HSE06 gives substitutional Ba on the Zr site (Ba_Zr) in ZrO2 (zirconium(IV) oxide) (space group P42/nmc, #137) a distance from the Ba atom to its nearest neighbour, O (charge 0) of 2.45 Å, a displacement of the Ba atom from the lattice site (charge 0) of 0.24 Å, a distance from the Ba atom to its nearest neighbour, O (charge -2) of 2.46 Å and a displacement of the Ba atom from the lattice site (charge -2) of 0.01 Å. DD-RSH-CAM gives substitutional Ba on the Ga site (Ba_Ga) in beta-gallium sesquioxide (space group C2/m, #12) (4i Wyckoff site, 4 O neighbours, mean distance 1.85 Å) (remark: this charge state isn't settled) a distance from the Ba atom to its nearest neighbour, O (charge +3) of 2.47 Å and a displacement of the Ba atom from the lattice site (charge +3) of 1.17 Å.